{"compound": "Zn4Cu2Rh2Y3", "space_group": "Immm, orthorhombic", "method": "DFT (r2SCAN)", "magnetic moment [μB/atom]": 0.00}
{"compound": "Co3NiB4", "space_group": "Pm", "method": "DFT (r2SCAN)", "magnetic moment [μB/atom]": 0.00}